[HSE06] D022 Al3Nb, uniaxial strain ε = -1.5% along [100] (remark: without LO-TO splitting): highest zone-center phonon frequency = 372 cm⁻¹
[HISS] Ga5FeSc (space group P4/mmm) (remark: without LO-TO splitting): highest zone-center phonon frequency = 312 cm⁻¹
[rVV10] BiSbSTe2 (space group Cm), uniaxial strain ε = +1% along [010] (remark: without LO-TO splitting): highest zone-center phonon frequency = 199 cm⁻¹
[HSE06] TiAs (space group P-6m2) (remark: without LO-TO splitting): highest zone-center phonon frequency = 258 cm⁻¹
[AM05] LiTiIrSn (space group F-43m), on the lattice of LiHfIrSn (remark: without LO-TO splitting): highest zone-center phonon frequency = 379 cm⁻¹
[MACE-MPA-0 (machine-learned potential)] TiZrTa2N4 (space group Pmm2) (remark: without LO-TO splitting): highest zone-center phonon frequency = 658 cm⁻¹
[PBEsol] CsCl-type RuTi (remark: without LO-TO splitting): highest zone-center phonon frequency = 229 cm⁻¹
[MACE-MPA-0 (machine-learned potential)] WSe3 (space group Im-3) (remark: without LO-TO splitting): highest zone-center phonon frequency = 230 cm⁻¹
[SevenNet-l3i5 (machine-learned potential)] VP2 (space group P6/mmm) (remark: without LO-TO splitting): highest zone-center phonon frequency = 406 cm⁻¹
[PET-OMat-S (machine-learned potential)] Al2CO (space group I-42d) (remark: without LO-TO splitting): highest zone-center phonon frequency = 786 cm⁻¹
[PET-OMAD-S (machine-learned potential)] Cd2BeSTe2 (space group Cm) (remark: without LO-TO splitting): highest zone-center phonon frequency = 548 cm⁻¹
[PET-OMat-S (machine-learned potential)] Al3Ga5Sb4As4 (space group Amm2), uniaxial strain ε = +3% along [100] (remark: without LO-TO splitting): highest zone-center phonon frequency = 322 cm⁻¹
[r2SCAN] TaV2SiC4 (space group P3m1), at 4.5 GPa (remark: without LO-TO splitting): highest zone-center phonon frequency = 748 cm⁻¹
[MACE-MPA-0 (machine-learned potential)] NaLaHfO4 (space group P4/nmm) (remark: without LO-TO splitting): highest zone-center phonon frequency = 762 cm⁻¹
[r2SCAN] CaCu4P2 (space group R-3m) (remark: without LO-TO splitting): highest zone-center phonon frequency = 290 cm⁻¹
[rev-vdW-DF2] O1-NiO2 (space group P-3m1) (remark: without LO-TO splitting): highest zone-center phonon frequency = 634 cm⁻¹
[PBEsol] NbTiGe (space group P-62m) (remark: without LO-TO splitting): highest zone-center phonon frequency = 346 cm⁻¹
[r2SCAN] Pd6Te3Se (space group R3) (remark: without LO-TO splitting): highest zone-center phonon frequency = 201 cm⁻¹
[PET-OMAD-S (machine-learned potential)] Cu2Ca2SiGe (space group P-6m2) (remark: without LO-TO splitting): highest zone-center phonon frequency = 311 cm⁻¹
[SevenNet-0 (machine-learned potential)] NbS (space group P-6m2), (10-10) biaxial strain, ε = +2% (remark: without LO-TO splitting): highest zone-center phonon frequency = 244 cm⁻¹
[PBEsol] ZnCoRhTa (space group I-4m2), at 10 gigapascals (remark: without LO-TO splitting): highest zone-center phonon frequency = 248 cm⁻¹
[r2SCAN] AlLu3C2F4 (space group Cm), in the Lu3ScC2F4 lattice (remark: without LO-TO splitting): highest zone-center phonon frequency = 696 cm⁻¹
[r2SCAN] Al5ZrTi2 (space group I4/mmm) (remark: without LO-TO splitting): highest zone-center phonon frequency = 339 cm⁻¹
[PBEsol] gamma′-Co4N (remark: without LO-TO splitting): highest zone-center phonon frequency = 648 cm⁻¹